1. KRhTeSe [R3m]: rev-vdW-DF2 (remark: doubtful: it includes the strain energy of another functional's geometry) energy of mixing from KRhSe2 and KRhTe2 in the R-3m structure 4.048 meV/atom